Simulation summary

* monoclinic Ge5SSe2Te2 in Cm: PET-OMat-S (machine-learned potential) G_VRH 18.46 GPa, aggregate Young's modulus Y (VRH) 46.26 GPa, Poisson's ratio νH in the Hill approximation 0.253, longitudinal acoustic velocity (polycrystalline average) 3.241 km s⁻¹, vt (polycrystal) 1.865 km s⁻¹, Debye temperature from elastic wave velocities 210.1 K
* cubic Ca3AsBr3 in Pm-3m: r2SCAN meta-GGA G_VRH 25.50 GPa, aggregate Young's modulus Y (VRH) 62.54 GPa, c11 89.75 GPa, c12 12.25 GPa, c44 19.15 GPa, Poisson's ratio νH in the Hill approximation 0.226
* Si3GeSn2 in I-4m2: GGA-PBEsol G_VRH 42.57 GPa, aggregate Young's modulus Y (VRH) 105.3 GPa, c11 129.1 GPa, c12 23.68 GPa, c13 46.27 GPa
* cubic Hg4TeS3 in P-43m: Stillinger-Weber (force field) G_VRH 20.74 GPa, aggregate Young's modulus Y (VRH) 55.84 GPa, highest zone-center phonon frequency of the computed cell 338.8 cm^-1, ΔH_mix relative to HgTe (F-43m) and HgS (F-43m) 19.85 meV atom⁻¹, Poisson's ratio νH in the Hill approximation 0.346, longitudinal acoustic velocity (polycrystalline average) 3.346 km s⁻¹
* monoclinic Ta3Nb3C5N in Pm: MACE-MPA-0 (machine-learned potential) G_VRH 77.58 GPa, aggregate Young's modulus Y (VRH) 211.5 GPa, highest zone-center phonon frequency of the computed cell 738.9 cm^-1, Poisson's ratio νH in the Hill approximation 0.363, longitudinal acoustic velocity (polycrystalline average) 5.929 km s⁻¹, vt (polycrystal) 2.746 km s⁻¹
* monoclinic Li2GaAlO4 in C2/m: GGA-PBEsol G_VRH 92.93 GPa, aggregate Young's modulus Y (VRH) 228.5 GPa
* orthorhombic Ga2Al2AsP3 in Fmm2: GGA-PBE G_VRH 46.62 GPa, aggregate Young's modulus Y (VRH) 116.0 GPa, ΔH_mix relative to GaAlAs2 (P-4m2) and GaAlP2 (P-4m2) 4.280 meV atom⁻¹, Poisson's ratio νH in the Hill approximation 0.244, theoretical Vickers hardness (Hv, empirical model) 7.040 GPa, longitudinal acoustic velocity (polycrystalline average) 6.289 km s⁻¹
* Na3AsS2Se2 in P21: PET-OMAD-S (machine-learned potential) G_VRH 9.78 GPa, aggregate Young's modulus Y (VRH) 25.85 GPa, highest zone-center phonon frequency of the computed cell 397.6 cm^-1
* rhombohedral HfSiC2 in R3m: SevenNet-l3i5 (machine-learned potential) (remark: doubtful: the cell is unstable against strain in DFT) G_VRH 59.91 GPa, aggregate Young's modulus Y (VRH) 160.5 GPa, c11 282.4 GPa, c12 116.7 GPa, c13 98.22 GPa, c33 305.4 GPa
* tetragonal Sc2InN3 in I4/mmm: r2SCAN meta-GGA G_VRH 137.2 GPa, aggregate Young's modulus Y (VRH) 335.8 GPa, c11 409.7 GPa, c12 77.16 GPa, c13 127.2 GPa, c33 340.8 GPa
* cubic AgLiS in F-43m: PBE+D3 G_VRH 17.05 GPa, aggregate Young's modulus Y (VRH) 46.62 GPa, c11 82.87 GPa, c12 46.32 GPa, c44 16.28 GPa, Poisson's ratio νH in the Hill approximation 0.367
* rhombohedral Sn2SeS3 in R-3m: PET-MAD-S 1.6 (machine-learned potential) G_VRH 26.59 GPa, aggregate Young's modulus Y (VRH) 66.64 GPa, ΔH_mix relative to SnS2 (Fd-3m) and SnSe2 (Fd-3m) 2.974 meV atom⁻¹, Poisson's ratio νH in the Hill approximation 0.253, longitudinal acoustic velocity (polycrystalline average) 4.147 km s⁻¹, vt (polycrystal) 2.385 km s⁻¹